Calculated properties

Q: What does r2SCAN give for VBiCaO5 [P21/c]?
A: The hole mass 7° off the c-axis is 1.5 m_e, the hole effective mass along b is 4.5 m_e and the m* of holes at 7° from the normal to (100) is 20 m_e.

Q: What does r2SCAN give for UCdNa4O6 [C2/m]?
A: The hole mass along an axis tilted 4° from [101] is 2.4 m_e, the hole effective mass along b is 4.0 m_e and the hole mass along an axis tilted 4° from [10−1] is 14 m_e.

Q: What does r2SCAN+U give for NiZn2K3F9 [P-3m1]?
A: The mh* (ab plane) is 1.2 m_e and the hole mass parallel to the c-axis is 1.2 m_e.

Task: estimate the r2SCAN+rVV10 result for MgCaSe2 [Cmcm].
Answer: hole mass parallel to the c-axis 0.39 m_e, hole effective mass along a 0.70 m_e and hole effective mass along b 1.2 m_e